DFT results

crystal & space group & case & theory & remark & result \\
\hline
Mg$_2$CdHgSe$_4$ (magnesium cadmium mercury selenide) & No. 121 & Bi-on-Se substitution (BiSe), 1 of 16 replaced & r2SCAN+D3(BJ)-ATM & doubtful & total magnetic moment per cell 0.333 μ_B; maximum local spin moment 0.109 μ_B \\
ordered Cd$_{0.6}$Hg$_{0.4}$Te & No. 44 & (100) facet, t$_{film}$ = 4.6 Å & HSE06 & - & VBM depth below vacuum 5.7 eV \\
intermetallic Mg$_4$GaSn$_5$ & No. 123 & - & PBEsol & - & DOS near E$_F$ (about ±0.2 eV) 0.423 states/eV per atom \\
Na$_2$In$_2$GeSe$_6$ & No. 9 & neutral Se vacancy defect (VSe) (site 5 of 6), 44-atom supercell, elemental reference states & BEEF-vdW & doubtful: it includes the strain energy of another functional's geometry & formation enthalpy 2.0 eV \\